First-principles data

Calculations on a (100)-oriented orthorhombic Ga2AlAs3 surface in Imm2 (6.0 Å slab) with HSE06@PBE yield a calculated E_g (direct) of 1.368 eV.